| Formula | Space group | System | Method | Remark | Result |
|---|---|---|---|---|---|
| WTiO4 | Cmmm, #65 | +2.4% uniaxial strain parallel to [100] | CHGNet 0.3.0 (machine-learned potential) | doubtful: it relaxed to a cell whose proportions differ from the given one's by over 8% | strain energy per atom 0.981 meV/atom; uniaxial stress σ (positive in tension) 2.608 GPa |
| YLuO3 | P3m1, #156 | uniaxially strained by +2.4% along [0001], zero transverse strain | PBEsol | - | static ε_r 21 |
| PdPt5Ge3 | Amm2, #38 | shear strain of +5.4% between the [100] and [001] directions | PBEsol | - | ⟨d_NN⟩ 2.496 Å; shortest bond length from Ge to its first coordination sphere 2.450 Å; longest Ge bond length in the first coordination shell 2.877 Å |
| Ru2CoPd | P4/mmm, #123 | - | LDA | - | theoretical band gap 0.0 eV |
| Sc2O2Se | I-4m2, #119 | - | PBE | - | lowest optical-branch frequency at the BZ center (negative for an imaginary mode) 67.12 1/cm |
| Cs2NaBiI6 | Fm-3m, #225 | -0.75% biaxial strain parallel to (111) | PBE | doubtful | effective mass of electrons 0.33 m0 |
| MgZn2In2O6 | R3m, #160 | +2.4% biaxial strain parallel to (0001), zero out-of-plane strain | PBEsol | - | ⟨d_NN⟩ 2.028 Å; shortest bond length from Zn to its first coordination sphere 1.958 Å; longest Zn bond length in the first coordination shell 2.096 Å |
| alpha-Ti | P63/mmc | - | PBE | - | density of states within about 0.2 eV of the Fermi energy 1.008 states/eV per atom; avg. Fermi velocity v_F 2.684 10⁵ m/s |
| NbTaC2 | P4/mmm, #123 | - | LDA | - | atomic volume 11 Å^3/atom |
| TiSnO4 | Pnc2, #30 | - | r2SCAN | doubtful | hole effective mass (harmonic mean over directions) 2.267 m0 |
| Na5InS4 | P2_1/m, #11 | -0.75% biaxial strain parallel to (010) | PBEsol | - | hole effective mass (harmonic mean over directions) 0.629 m0; strain energy per atom 0.397 meV/atom; mean in-plane stress σ_∥ (positive = tensile) -0.265 GPa |
| W3MoTe8 | P-6m2, #187 | - | LDA | - | theoretical band gap 0.7 eV |